{"formula": "Co₂Pd₃Mn₄", "sg": "C2/m, monoclinic", "xc": "TM", "density of states within about 0.4 eV of the Fermi energy [states/eV per atom]": 1.063, "DOS spin polarization near E_F [%]": 21.52, "maximum spin magnetic moment on a single atom [μB]": 3.460}
{"formula": "PtNb₂S₆", "sg": "C2/m, monoclinic", "case": "atomically thin sheet, thickness 1 layer", "xc": "r2SCAN+D3(BJ)", "ΔH_f [eV atom⁻¹]": -1.0}
{"formula": "anorpiment (arsenic trisulfide)", "case": "silicon dopant on an arsenic site (site 1 of 4), substitution level 1/16", "xc": "HSE06+D3(BJ)", "remark": "doubtful: it includes the strain energy of another functional's geometry", "substitution energy E_sub [eV]": 0.0}
{"formula": "MgCd₂ZnSe₄", "sg": "Pm, monoclinic", "case": "neutral hydrogen interstitial, 32-atom simulation cell, with respect to the elemental phases", "xc": "BEEF-vdW", "remark": "doubtful: it includes the strain energy of another functional's geometry", "defect formation enthalpy ΔH_f [eV]": 2.0}
{"formula": "Pb₃Sn₂S₅", "sg": "C2/m, monoclinic", "case": "phosphorus dopant on a sulfur site (next to 6 Pb), substitution level 1/15", "xc": "r2SCAN", "length of lattice vector a [Å]": 7.233, "lattice parameter b [Å]": 20.91, "c lattice constant [Å]": 4.157, "mean distance between the dopant and its 6 nearest neighbours [Å]": 2.878, "volume change per atom [%]": -0.891}
{"formula": "CdHgGeSiP4", "sg": "I-4", "xc": "r2SCAN+rVV10", "ΔH_f [eV atom⁻¹]": -0.1}
{"formula": "BaRuO₄F", "sg": "C2/m, monoclinic", "case": "osmium dopant on a ruthenium site, substitution level 1/4", "xc": "PBEsol", "length of lattice vector a [Å]": 10.52, "lattice parameter b [Å]": 8.269, "c lattice constant [Å]": 7.372, "mean distance between the dopant and its 4 nearest neighbours [Å]": 1.724, "volume change per atom [%]": 0.540}
{"formula": "TlMo₂O₂Cl₇", "sg": "P1̄, triclinic", "case": "neutral molybdenum self-interstitial, 24-atom simulation cell, with respect to the elemental phases", "xc": "WC", "remark": "doubtful: it includes the strain energy of another functional's geometry", "defect formation enthalpy ΔH_f [eV]": 1.2}
{"formula": "Ti2Rh3Cu", "sg": "P-3m1", "xc": "r2SCAN", "length of lattice vector a [Å]": 4.282, "c lattice constant [Å]": 10.52, "theoretical density [g/cm^3]": 9.305, "average nearest-neighbour interatomic distance [Å]": 2.548, "shortest interatomic distance [Å]": 2.472}
{"formula": "SrIn₅", "sg": "P6/mmm, hexagonal", "xc": "OFR2", "remark": "doubtful: it includes the strain energy of another functional's geometry", "ΔH_f [eV atom⁻¹]": -0.3}
{"formula": "TiSe2", "case": "(001) film, about 8 Å thick", "xc": "HSE06", "ionization potential (IP) [eV]": 5.7}
{"formula": "Hf₃ZrC₄", "sg": "Pm3̄m, cubic", "case": "neutral missing hafnium atom, 32 atoms per supercell", "xc": "r2SCAN", "remark": "doubtful: the cell's symmetry or starting geometry may have kept it from a lower structure", "average outward displacement of the defect's nearest neighbors [Å]": 0.113, "maximum host-atom displacement Δr_max [Å]": 0.117}
{"formula": "La₂Ni₄SbAs₃", "sg": "P4̄m2, tetragonal", "xc": "HSE06", "density of states within about 0.4 eV of the Fermi energy [states/eV per atom]": 0.383}
{"formula": "CuZnP₂O₇", "sg": "C2, monoclinic", "case": "fluorine dopant on an oxygen site (site 1 of 4), substitution level 1/28", "xc": "BEEF-vdW", "remark": "doubtful: the cell's symmetry or starting geometry may have kept it from a lower structure", "maximum spin magnetic moment on a single atom [μB]": 0.547}
{"formula": "Cd₃ZnS₃Te(010) slab", "sg": "Cm, monoclinic", "case": "10.3 Å slab", "xc": "HSE06", "electron affinity χ [eV]": 3.7}
{"formula": "SrMgGe₃(001) slab", "sg": "Cmcm, orthorhombic", "case": "4.0 Å slab", "xc": "LDA", "remark": "doubtful: it includes the strain energy of another functional's geometry", "surface energy [J/m²]": 0.8}
{"formula": "W3RhB3", "sg": "Cmcm", "case": "S substituting for B (next to 2 B), 1 in 18", "xc": "r2SCAN+SOC", "density of states within about 0.4 eV of the Fermi energy [states/eV per atom]": 0.365}
{"formula": "HfCuGe₂(101) slab", "sg": "P4/nmm, tetragonal", "case": "6.9 Å slab", "xc": "r2SCAN", "surface energy [J/m²]": 1.7}
{"formula": "NbV2Ga2", "sg": "C2/m", "case": "neutral V vacancy, 30-atom cell", "xc": "HISS", "density of states within about 0.4 eV of the Fermi energy [states/eV per atom]": 0.405}
{"formula": "BaTeSe(100) slab", "sg": "Imm2, orthorhombic", "case": "8.7 Å slab", "xc": "PET-MAD-S 1.6 (machine-learned potential)", "surface energy [J/m²]": 0.5}
{"formula": "Zr3W3Al2C4", "sg": "P3m1", "case": "Nb substituting for Zr (site 2 of 3), 1 in 12", "xc": "r2SCAN", "length of lattice vector a [Å]": 3.138, "c lattice constant [Å]": 19.16, "mean distance between the dopant and its 6 nearest neighbours [Å]": 2.270, "volume change per atom [%]": -0.621}
{"formula": "Mg₂HgSe₃", "sg": "Cc, monoclinic", "xc": "r2SCAN+SOC", "remark": "doubtful: it includes the strain energy of another functional's geometry", "ΔH_f [eV atom⁻¹]": -1.1}
{"formula": "Zr₃AgZn₂", "sg": "P4/mmm, tetragonal", "case": "neutral missing zinc atom, 24 atoms per supercell", "xc": "r2SCAN", "density of states within about 0.4 eV of the Fermi energy [states/eV per atom]": 0.809}
{"formula": "CdZn₃Sn₂O₈", "sg": "R3̄m, rhombohedral", "case": "neutral missing oxygen atom (next to 1 Sn and 3 Zn), 28 atoms per supercell", "xc": "HSE06", "calculated largest gap near E_F [eV]": 1.290, "calculated HOMO-LUMO gap [eV]": 1.290}